Calculated properties

The reaction [C2H3O2]* + Ru(EtCp)(NC4H4) → EtCp* + [C2H3O2]Ru(NC4H4) (Ru(EtCp)(NC4H4) = (ethylcyclopentadienyl)(pyrrolyl)ruthenium) at a full inhibitor layer of acetic acid (bound by AcOH + OH* → C2H3O2* + H2O; 3.4 per nm²) on amorphous SiO2 with 4.1 OH per nm² (1.45 nm² cell) was studied in HSE06-D3(BJ)//r2SCAN+rVV10 (remark: not checked against measurements; a higher saddle may lie on the way; from a constrained structure, not a true saddle; one patch of a glass that a learned potential made; the slab has a lower form), where its transition-state energy (relative to the separated reactants) equals 2.14 eV and its activation barrier (from the adsorbed state) equals 2.91 eV.
Within rev-vdW-DF2//r2SCAN+rVV10, the reaction N-H* + Ru(dmpd)2 → N-Ru(dmpd)* + Hdmpd (Ru(dmpd)2 = bis(2,4-dimethylpentadienyl)ruthenium) at a full inhibitor layer of acetylacetone (enol) (bound by Hacac + NH2* → C5H7O2* + NH3; 3.4 per nm²), less one molecule per cell, on non-crystalline Si₃N₄ with 4.3 surface NH₂ and 4.3 surface NH per square nanometer (1.16 nm² of surface per supercell) (remark: not checked against measurements; a higher saddle may lie on the way; its edge-sharing tetrahedra may be unusually reactive; one patch of a glass that a learned potential made; the slab has a lower form) is found to have a transition-state energy (relative to the separated reactants) of 1.95 eV, an activation barrier (from the adsorbed state) of 2.75 eV and a shift of the transition-state energy by the inhibitor (inhibited less uninhibited surface, each at its best site) of 1.57 eV.
The reaction HfCp(NMe2)3 → Hf(C5H5)(NMe2)2* + NMe2* (HfCp(NMe2)3 = (cyclopentadienyl)tris(dimethylamido)hafnium) at a full inhibitor layer of butanal (bound by butanal → C4H7O* + ½ H2; 3.8 per nm²), less one molecule per cell, on Ru (0001), bare (1.57 nm² of surface per supercell) was studied in r2SCAN+rVV10 (remark: not checked against measurements; from a constrained structure, not a true saddle; the inhibitors move aside, over an unknown barrier; the top may be a constrained point on the way into the layer), where its transition-state energy (relative to the separated reactants) equals 0.27 eV and its shift of the transition-state energy by the inhibitor (inhibited less uninhibited surface, each at its best site) equals 2.76 eV.
Within optB88-vdW//r2SCAN+rVV10, the reaction Ru(tmm)(CO)3 → Ru(tmm)(CO)2* + CO* (Ru(tmm)(CO)3 = tricarbonyl(trimethylenemethane)ruthenium) at a full inhibitor layer of butanethiol (bound by BuSH → C4H9* + S* + ½ H2; 2.7 per nm²), less one molecule per cell, on W (110), bare (1.48 nm² of surface per supercell) (remark: not checked against measurements; an unconfirmed saddle; the inhibitors move aside, over an unknown barrier) is found to have a transition-state energy (relative to the separated reactants) of -2.53 eV, an activation barrier (from the adsorbed state) of 0.95 eV and a shift of the transition-state energy by the inhibitor (inhibited less uninhibited surface, each at its best site) of 2.03 eV.